DFT results

r2SCAN+rVV10 predicts that the reaction MoCl5 → MoCl4* + Cl* at a full inhibitor layer of (dimethylamino)trimethylsilane (bound by SiMe3(NMe2) → SiC5H14N* + ½ H2; 1.9 per nm²), less one molecule per cell, on Ir(111) (clean surface) (lateral cell area: 1.59 nm²) has a Bader charge of the reacting Mo atom at the transition state of 1.61 e and a Bader charge of the reacting Cl atom at the transition state of -0.45 e. r2SCAN+rVV10 predicts that the reaction MoO2Br* + H2 → MoHOBr(OH)* on AlN(0001) (3 NH2 + 1 NH3 on every four surface Al atoms) with the surface product of N-H* + MoO2Br2 → N-MoO2Br* + HBr (lateral cell area: 1.00 nm²) (remark: the polar slab has an unscreened field; the precursor's own reaction is doubtful; the reference surface relaxed to a lower form) has a Bader charge of the reacting Mo atom at the transition state of 2.35 e and a Bader charge of the reacting O atom at the transition state of -1.05 e. r2SCAN+rVV10 predicts that the reaction MoO2Cl2 → MoO2Cl* + Cl* at a full inhibitor layer of aniline (bound by aniline → C6H6N* + ½ H2; 3.3 per nm²) on Ru(10-10) (clean surface) (lateral cell area: 0.92 nm²) (remark: an unconfirmed saddle; r2SCAN+rVV10's magnetism here may be an artefact; the inhibitors move aside, over an unknown barrier) has a Bader charge of the reacting Mo atom at the transition state of 2.38 e and a Bader charge of the reacting Cl atom at the transition state of -0.56 e. r2SCAN+rVV10 predicts that the reaction MoOF3* + H2 → MoHOF2* + HF on amorphous WO3 with 4.1 OH per nm² (a model of tungsten's native oxide), carrying the product of O-H* + MoOF4 → O-MoOF3* + HF (1.46 nm² cell) (remark: one patch of a glass that a learned potential made; the precursor's own reaction is doubtful) has a Bader charge of the reacting Mo atom at the transition state of 2.88 e and a Bader charge of the reacting F atom at the transition state of -0.71 e. r2SCAN+rVV10 predicts that the reaction MoO2Br2 → MoO2Br* + Br* on W(110) (clean surface) (lateral cell area: 1.13 nm²) (remark: the saddle may be that of another motion) has a Bader charge of the reacting Mo atom at the transition state of 1.23 e and a Bader charge of the reacting Br atom at the transition state of -0.54 e. r2SCAN+rVV10 predicts that the reaction MoO2Br* + H2 → MoHO2* + HBr on amorphous TiO2 (4.1 OH per nm²) that has undergone O-H* + MoO2Br2 → O-MoO2Br* + HBr (lateral cell area: 1.46 nm²) (remark: one patch of a glass that a learned potential made; the precursor's own reaction is doubtful) has a Bader charge of the reacting Mo atom at the transition state of 2.58 e and a Bader charge of the reacting Br atom at the transition state of -0.47 e. r2SCAN+rVV10 predicts that the reaction Hf(NEtMe)4 → Hf(NEtMe)3* + NEtMe* (Hf(NEtMe)4 = tetrakis(ethylmethylamido)hafnium) on Mo(110)-(2×1)-O (0.5 ML, threefold hollow sites) (lateral cell area: 1.12 nm²) (remark: crowded by its periodic images) has a Bader charge of the reacting Mo atom at the transition state of 0.67 e, a Bader charge of the reacting O atom at the transition state of -1.24 e, a Bader charge of the reacting Hf atom at the transition state of 2.51 e and a Bader charge of the reacting N atom at the transition state of -1.18 e. r2SCAN+rVV10 predicts that the reaction MoO2Br* + H2 → MoHO2* + HBr on native Mo oxide modelled as amorphous MoO3 at an OH density of 4.1 nm⁻², after the reaction O-H* + MoO2Br2 → O-MoO2Br* + HBr (lateral cell area: 1.46 nm²) (remark: one patch of a glass that a learned potential made; the precursor's own reaction is doubtful) has a Bader charge of the reacting Mo atom at the transition state of 2.56 e and a Bader charge of the reacting Br atom at the transition state of -0.28 e. r2SCAN+rVV10 predicts that the reaction MoO2Br* + H2 → MoHO2* + HBr on TiN(111) with a full layer of O in the places of the next N, and H on one O in three, carrying the product of O-H* + MoO2Br2 → O-MoO2Br* + HBr (lateral cell area: 0.93 nm²) (remark: a structure isn't fully relaxed) has a Bader charge of the reacting Mo atom at the transition state of 2.33 e and a Bader charge of the reacting Br atom at the transition state of -0.15 e. r2SCAN+rVV10 predicts that the reaction Mo(CO)5* + H2 → Mo(CO)4(H2)* + CO on amorphous HfO2 (6.7 OH/nm²) after the reaction Mo(CO)6 → Mo(CO)5* + CO (lateral cell area: 1.19 nm²) (remark: one patch of a glass that a learned potential made) has a Bader charge of the reacting Mo atom at the transition state of 1.47 e and a Bader charge of the reacting C atom at the transition state of 1.19 e. r2SCAN+rVV10 predicts that the reaction Mo(NtBu)2(NMe2)* + H2 → MoH(NtBu)(NHtBu)(NMe2)* on hydroxylated monoclinic ZrO2(-111), with 4.5 bridging OH per nm², carrying the product of O-H* + Mo(NtBu)2(NMe2)2 → O-Mo(NtBu)2(NMe2)* + HNMe2 (lateral cell area: 1.33 nm²) has a Bader charge of the reacting Mo atom at the transition state of 2.28 e and a Bader charge of the reacting N atom at the transition state of -1.14 e. r2SCAN+rVV10 gives the reaction Mo(CO)2(NO)* + H2 → Mo(CO)(NO)(H2)* + CO on methylated amorphous SiO2 (a model of SiOCH), with 2.8 Si-CH3 and 1.4 OH per nm², carrying the product of O-H* + Mo(MeCp)(CO)2(NO) → O-Mo(CO)2(NO)* + MeCpH (lateral cell area: 1.45 nm²) (remark: one patch of a glass that a learned potential made; the slab may have a lower form) a Bader charge of the reacting Mo atom at the transition state of 1.66 e and a Bader charge of the reacting C atom at the transition state of 1.14 e.